DFT results

Si (elemental silicon), Al-S pair (Al(Si)–S(Si)), M_tot = 0 μ_B at q = +1, M_tot = 1 μ_B at q = 0
functional: DD-r2SCAN
ΔQ (+1/0): 2.24 amu^½ Å
maximum displacement of any atom between the q = +1 and q = 0 geometries: 0.24 angstrom

beta-Si3N4 (P63/m), Sc on Si's site, charge 0, spin 1/2, about Cs symmetry, nucleus: Si with 4 N at 1.73 to 1.75 Å, 3.33 Å from the atom with the most spin, mean of 4 alike
functional: DD-PBE0 on HSE06 geometries
Voronoi spin population of the atom: 0.000 electrons

CH3CH(CH3)OH* → CH3CH(CH3)O* + H* on Mo(110) precovered with 4.5 N(CH3)2/nm², lateral cell area: 1.12 nm²
functional: rev-vdW-DF2
remark: the layer rearranges into a higher form than its reference, and a lower one may exist
r(O···H) of the scissile bond in the transition structure: 1.19 angstrom
rigid-slab imaginary frequency at the first-order saddle point, given as a positive number: 1156 cm-1
q_ads(TS), net Bader charge: -0.40 e
zero-point energy contribution to the forward activation barrier: -0.15 eV

the gas-phase protolysis Ni(CH2CHCH2)Cp + H2O2 → Ni(OOH)Cp + CH3CHCH2
functional: transition-state theory with Eckart tunneling on ωB97M-V//ωB97X-D3(BJ)
remark: this method missed its lab check on rates; needs a change of spin, so may be far slower; another path, which needs no crossing of spins, may set the rate
log10 of the high-pressure rate constant k_∞ (cm³ molecule⁻¹ s⁻¹) on the triplet potential energy surface at T = 100 °C: -21.3
log10 of the high-pressure rate constant k_∞ (cm³ molecule⁻¹ s⁻¹) on the triplet potential energy surface at T = 200 °C: -19.6
log10 of the high-pressure rate constant k_∞ (cm³ molecule⁻¹ s⁻¹) on the triplet potential energy surface at T = 300 °C: -18.4
log10 of the high-pressure rate constant k_∞ (cm³ molecule⁻¹ s⁻¹) on the triplet potential energy surface at T = 400 °C: -17.5

amorphous InGaO_x (In/Ga = 2/1), In atom (bonded to 6 O; 2.73 Å from the defect) at interstitial H (charge +1; as a hydroxyl; nearest metals In at 2.6 Å, Ga at 2.6 Å, In at 2.7 Å, In at 2.8 Å and In at 3.5 Å)
functional: LAK on r2SCAN geometries
remark: such values missed their lab check, which had only other elements; a learned potential made the glass
nuclear quadrupole interaction constant C_Q(¹¹⁵In): 282 MHz

θ-Al2O3 (C2/m), vacancy of O, on the O site with 3 Al neighbours at a mean 1.83 Å, net spin 0 μB at charge +2 and 1 μB at charge +1
functional: DD-r2SCAN
remark: one charge is never the lowest (negative U); such values missed their lab check
E_em for electron capture at q = +2 (vertical, if radiative): 1.55 eV
vertical photoionisation energy for electron release from charge state +1: 6.47 eV
vertical emission energy for radiative hole capture at charge state +1: 2.18 eV
vertical optical transition energy for hole ionization at q = +2: 7.10 eV

clean AlN(10-10) slab, surface Al atom (bonded to 3 N, and to C of the adsorbate; 0.2 Å above the adsorbate-free surface's top heavy atom) beside reacted SiMe3(NHSiMe3) (split into C5H16NSi2 (on Al and N) and CH3 (on Al)), surface concentration Γ = 0.59 nm⁻²
functional: r2SCAN ΔSCF on r2SCAN+rVV10 geometries
remark: its lab check passed, but had no case like this; other products may be lower
XPS chemical shift of Al 2p3/2 from the substrate component: 0.34 eV
initial-state contribution to the Al 2p3/2 core-level shift relative to the substrate peak: 0.20 eV
relaxation contribution to the Al 2p3/2 chemical shift with respect to the substrate peak: 0.14 eV

a shorted capacitor of polar (Pca21) Hf0.5Zr0.5O2 (001) between V(110) electrodes, 8 cation planes thick, ordered alloy, bcc V strained to fit the film, abrupt single-domain model, polarization counted from cubic fluorite, polarized from bottom to top, with one O moved from the film's outermost layer into the electrode at the bottom interface, one per 79 Å², neutral cell, planes counted from the interface that the polarization points away from
functional: r2SCAN+rVV10
remark: not checked against measurements
layer-resolved density of states at E_F for cation layer 1: 0.17 per eV per cation
layer-resolved density of states at E_F for cation layer 2: 0.011 per eV per cation
layer-resolved density of states at E_F for cation layer 3: 0.0010 per eV per cation
layer-resolved density of states at E_F for cation layer 4: 0.00016 per eV per cation
layer-resolved density of states at E_F for cation layer 5: 0.00047 per eV per cation
layer-resolved density of states at E_F for cation layer 6: 0.0045 per eV per cation

reaction Ru(hfac)2(CO)2(g) + CH3CH(CH3)OH(g) → Ru(s) + 2 Hhfac(g) + CH3C(CH3)O(g) + 2 CO(g), Hhfac: hexafluoroacetylacetone (enol), hfac: hexafluoroacetylacetonate
functional: r2SCAN+rVV10//rev-vdW-DF2
remark: this method missed its lab check, putting depositions too far uphill
reaction energy without zero-point or thermal corrections: 3.10 eV
Gibbs free energy of reaction at 200 °C and 1 bar partial pressure of each gas: 0.29 eV
Gibbs free energy of reaction at 300 °C and 1 bar partial pressure of each gas: -0.24 eV
Gibbs free energy of reaction at 400 °C and 1 bar partial pressure of each gas: -0.76 eV

NbAl3 (niobium trialuminide) (I4/mmm), D0₂₂, (110)[1-10] shear, other stress components relaxed
functional: GGA-PBEsol
remark: past the first instability in r2SCAN
true shear stress τ at γ = 19%: 11.5 GPa
true shear stress τ at γ = 21%: 11.2 GPa
true shear stress τ at γ = 24.5%: 9.34 GPa

Si2N2O (disilicon dinitride oxide) (Cmc21), sinoite-type, c < b < a setting, (100)[001] shear, all other stress components relaxed
functional: r²SCAN
volumetric strain at a shear strain of 34.1%: -2.9 %
volumetric strain at a shear strain of 35%: -3.6 %

diffusion of H toward the bulk at the Si/Ti-terminated TiSi(210) surface, axes b < c < a, 1.0 H atoms/nm², from its most stable site up to 2.15 Å deep to that 2.15 to 4.3 Å deep, no tunneling
functional: BEEF-vdW + harmonic transition-state theory on rescaled rev-vdW-DF2 geometries and vibrations
remark: not checked against measurements
log₁₀(k/s⁻¹) at 200 °C: 3.6
log₁₀(k/s⁻¹) at 300 °C: 5.3
log₁₀(k/s⁻¹) at 400 °C: 6.5

HfSiO4 (hafnium(IV) silicate) (I41/amd), Si-Si pair (Si(Hf)–Si(Hf)), charge +3, spin 3/2, about C1 symmetry, nucleus: Si with 4 O at 1.60 to 1.67 Å, part of the defect, 4.03 Å from the atom with the most spin
functional: PBEsol on HSE06 geometries
remark: the isotropic part lacks core polarization
isotropic hyperfine constant a(²⁹Si): 0.19 MHz
²⁹Si anisotropic HFCC A_aniso (A∥ = A_iso + 2A_aniso): -0.14 MHz

H diffusion along the coincidence interface of Ir(111) with Ta-terminated WC-type TaN(0001), matched at 16:13 surface cells, rotated by 13.9°, TaN strained by 2.7% and 2.7%
functional: GGA-PBEsol
remark: the same calculation in r2SCAN missed its lab check; an idealized interface
activation energy for diffusion along [-101] (including any defect formation energy): 1.16 eV
activation energy for diffusion along [1-21] (including any defect formation energy): 1.16 eV
change in diffusion activation energy from bulk to boundary (direction of lowest activation energy): 0.74 eV
segregation-corrected activation energy difference, Q_gb + E_seg − Q_bulk (easiest direction): -0.39 eV

a free-standing (101) film of 8 cation layers cut from polar orthorhombic (Pca21) ZrO2, polar axis c, with 1 HCl taken up on each face per 37 Å² cell, faces named by its polarization as cut
functional: r2SCAN+rVV10
remark: not checked against measurements; the film left that phase as it relaxed, and what it became depends on the search
excess stress per surface in the direction of the 5.06 Å cell edge (positive values tensile): -3.53 N/m
excess in-plane normal force per unit width per face perpendicular to the 5.06 Å cell edge (positive in tension): 0.76 N/m
excess shear stress per face along the 5.06 Å cell edge (absolute value): 0.62 N/m

4H-carborundum (P63mc), substitutional Pt on the Si site, 4H polytype, charge -2, spin 1, on the hexagonal site of Si, about C3v symmetry, nucleus: C with 4 Si at 1.87 to 1.91 Å, 4.8 Å from the atom with the most spin, mean of 3 alike
functional: r2SCAN on HSE06 geometries
remark: the ground state is unsure; in a test radical the isotropic part was over 25% off the all-electron value
A_iso(¹³C): 2.66 MHz
b(¹³C) (where A∥ = a + 2b): 0.51 MHz

amorphous 2:1:1 indium-gallium-zinc oxide, O atom (bonded to 1 In, 1 Ga and 2 Zn; 3.17 Å from the defect) at an O vacancy holding one H (charge +1; as H on metal; the missing O was bonded to 1 In and 2 Ga; nearest metals Ga at 1.7 Å, Ga at 2.2 Å, In at 2.3 Å, In at 3.0 Å and Zn at 3.4 Å)
functional: r²SCAN
remark: such values missed their lab check; a learned potential made the glass
¹⁷O NMR quadrupolar coupling parameter C_Q: 3.52 MHz
η_Q: 0.65

Ga vacancy near the interface of a SiO2 layer on a GaN(1-100) substrate, GaN side of interface 2, d = 0.6 Å, NN = 3 N + 1 O
functional: HSE
remark: one site in one model; includes a wider rearrangement of the stack; the carrier is trapped on other atoms nearby; not converged with the cell's size; this method missed its lab check; includes rebonding
defect level above the GaN VBM for a change of charge from +1 to 0 with atoms frozen in the initial-state geometry: 3.64 eV
Franck-Condon shift in the final state of the +1 → 0 charge transition: 1.15 eV
defect level above the GaN VBM for a change of charge from 0 to +1 with atoms frozen in the initial-state geometry: 0.84 eV
Franck-Condon shift in the final state of the 0 → +1 charge transition: 1.65 eV
ΔQ (+1/0): 15.5 amu^½ Å

the reaction Cu(Cp)* → Cu* + (Cp)* on Al/Cu-terminated η2-CuAl(001) (axes b < c < a)
functional: r2SCAN+rVV10//rev-vdW-DF2
remark: this method puts whole depositions too far uphill
reaction energy E_rxn, non-interacting separate adsorbates: 0.45 eV

amorphous InGaZnO4, Zn atom (neighbours O at 1.91, 1.93 and 2.01 Å; nearest metal Zn at 2.90 Å; 2.15 Å from the defect) at an O vacancy with one H 3.5 Å away (charge 0; as H on metal; the missing O was bonded to 1 In, 1 Ga and 2 Zn; the metals nearest to the vacant site are Zn at 1.6 Å, Ga at 2.1 Å, Zn at 2.2 Å, Zn at 2.2 Å and Zn at 3.6 Å)
functional: r²SCAN
remark: not checked against measurements; a learned potential made the glass; the isotropic part lacks core polarization; this form is never the stable one in HSE06
⁶⁷Zn Fermi contact coupling constant: 15.5 MHz
principal ⁶⁷Zn hyperfine coupling constant of smallest magnitude: 12.5 MHz
intermediate-magnitude principal value of the ⁶⁷Zn hyperfine tensor: 13.7 MHz
largest-magnitude principal component of the zinc-67 hyperfine interaction: 20.4 MHz

gas-phase protolysis Ta((CH3)3CN)(N(CH3)2)3 + CH3OH → Ta((CH3)3CN)(N(CH3)2)2(CH3O) + HN(CH3)2
functional: r2SCAN-D4//ωB97X-D3(BJ)
remark: the same calculation in ωB97M-V missed its lab check on activation energies
ΔH‡(298 K) relative to separated reactants on the singlet surface: -33.4 kJ mol⁻¹

alpha-quartz SiO2 (P3221), S on O's site next to Sn on Si's site, charge +1, spin 1/2, about C1 symmetry, nucleus: O with 2 Si at 1.58 to 1.63 Å, 3.01 Å from the atom with the most spin
functional: HSE
isotropic hyperfine parameter a for ¹⁷O: -2.25 MHz
anisotropic ¹⁷O hyperfine coupling constant b (A∥ = a + 2b): -5.13 MHz
¹⁷O quadrupole coupling constant: -5.34 MHz
quadrupolar asymmetry parameter η_Q: 0.31
Voronoi spin population of the atom: 0.028 electrons
net s-electron spin within the atom's projector augmented-wave sphere: 0.001 electrons

alpha-quartz germanium oxide, P-Y pair (P(Ge)–Y(Ge)), charge 0, C1 symmetry, local vibrational mode: the 8th highest of 9, mostly of atoms other than the defect's P, in a phonon gap
functional: r²SCAN
remark: its lab check passed, but had no case like this
harmonic frequency: 383 cm-1
harmonic wavenumber after ¹⁶O → ¹⁸O isotopic substitution of one oxygen atom 1.49 Å from the defect's phosphorus: 374 cm-1

the aqueous cleavage of the B-O bond of BF2-OSi(OH)3 (a cluster model of borosilicate glass) by HF with H3PO4, 3 further explicit waters, etchant at 1 mol/L, its parts already together, associative path
functional: ωB97M-V/SMD//B3LYP-D4
remark: this method missed its lab check; rough, as its top isn't a saddle
gas-phase electronic contribution to the activation free energy at 25 °C: 86.3 kJ mol⁻¹
implicit solvation contribution to the free energy barrier at 25 °C: 14.1 kJ mol⁻¹
zero-point correction to the Gibbs free energy barrier at 25 °C: -9.5 kJ mol⁻¹
thermal enthalpy part of the Gibbs energy barrier at 25 °C: 6.0 kJ mol⁻¹
-TΔS term in the Gibbs free energy barrier at 25 °C: -15.2 kJ mol⁻¹